Calculated properties

AlN(0001) with 3/4 ML of F (1 ML = one per top-layer Al atom), surface Al atom (bonded to F and 3 N; 1.7 Å below the adsorbate-free surface's top heavy atom) beside intact adsorbed GaMe3, coverage 1.00 per nm² by r²SCAN ΔSCF on r²SCAN+rVV10 geometries (remark: its lab check passed, but had no case like this; the slab has an unscreened polarization field; the slab's own field lowers the top's lines by roughly 0.55 eV against the substrate's; its calibration, in a metal, may not carry over; at best metastable, as a reacted form is lower; a bond of the surface opens) => EB(Al 2p3/2) (adsorbate-free surface E_vac = 0, calibrated to one experimental line) 79.60 eV
bare Al(111), surface Al atom (bonded to 9 Al, and to Si of the adsorbate; 0.1 Å above the adsorbate-free surface's top heavy atom) beside the adsorbed product of the step SiCl4 → SiCl3* + Cl*, coverage 0.91 per nm² by PBEsol ΔSCF on r²SCAN+rVV10 geometries (remark: its lab check passed, but had no case like this; the product may have lower forms) => EB(Al 2p3/2) (EF = 0, calibrated to one experimental line) 72.60 eV, EB(Al 2p3/2) − EB(substrate Al 2p3/2) -0.04 eV
clean α-Al2O3(0001) slab, surface Al atom (bonded to 3 O, and to N of the adsorbate; 0.5 Å above the adsorbate-free surface's top heavy atom) beside the adsorbed product of the step SiH3* → SiH2* + H* (earlier: SiH3(NiPr2) dissociates at its bond to NiPr2), coverage 0.73 per nm² by PBEsol ΔSCF on r²SCAN+rVV10 geometries (remark: its lab check passed, but had no case like this; its calibration, in a metal, may not carry over; the product may have lower forms) => EB(Al 2p3/2) (adsorbate-free surface E_vac = 0, calibrated to one experimental line) 78.24 eV